- orthorhombic Al8Rh2Fe (#71): GGA-PBEsol (remark: not the ground state) volume per atom 14 Å³ per atom
- triclinic WTa (#2): r²SCAN volume per atom 17 Å³ per atom
- monoclinic Ga3Al5As6Sb2 (#8): GGA-PBEsol volume per atom 24 Å³ per atom
- orthorhombic PtSnO4 (#65): HISS volume per atom 11 Å³ per atom
- trigonal Rh2Ru (#164): PET-MAD-S 1.6 (machine-learned potential) volume per atom 14 Å³ per atom
- monoclinic Ni2Cu4SiGeO10 (#8): GGA-PBEsol (remark: doubtful) volume per atom 11 Å³ per atom
- orthorhombic Zn2AuAg3Pd4 (#38): PET-OMAD-S (machine-learned potential) volume per atom 15 Å³ per atom
- hexagonal RhTiP (#189): SevenNet-l3i5 (machine-learned potential) volume per atom 14 Å³ per atom
- monoclinic CdMg2Se3 (#12): r²SCAN volume per atom 21 Å³ per atom
- monoclinic Co4Si3Ge (#8): r²SCAN volume per atom 12 Å³ per atom
- tetragonal MgCa5 (#123): LDA volume per atom 37 Å³ per atom
- tetragonal Nb4Ta (#87): r²SCAN+SOC volume per atom 18 Å³ per atom
- monoclinic SnNbLi4F12 (#12): PET-MAD-S 1.6 (machine-learned potential) volume per atom 11 Å³ per atom
- triclinic GeSbF5 (#1): r²SCAN+rVV10 volume per atom 15 Å³ per atom
- Mg3LuSc2N3O3 (C2/m): SevenNet-l3i5 (machine-learned potential) volume per atom 11 Å³ per atom
- Ti3TaMo8 (Immm): PET-OMat-S (machine-learned potential) volume per atom 16 Å³ per atom
- monoclinic CdMgTeS (#8): vdW-DF-cx volume per atom 29 Å³ per atom
- Li2InSbSe4 (I-4m2): MACE-MPA-0 (machine-learned potential) volume per atom 23 Å³ per atom
- tetragonal Mn6MoCr3V2 (#107): SevenNet-l3i5 (machine-learned potential) volume per atom 12 Å³ per atom
- Ag4TeSe3S2 (Cm): r²SCAN volume per atom 24 Å³ per atom
- HgZn4Te5 (R3m): GGA-PBEsol volume per atom 29 Å³ per atom
- orthorhombic ZnHgBeS3 (#44): HSE volume per atom 20 Å³ per atom
- monoclinic MnIn2AlZn2S8 (#12): GGA-PBEsol volume per atom 19 Å³ per atom
- orthorhombic Zn6Hg4Cd2Te3Se9 (#42): MACE-MPA-0 (machine-learned potential) volume per atom 28 Å³ per atom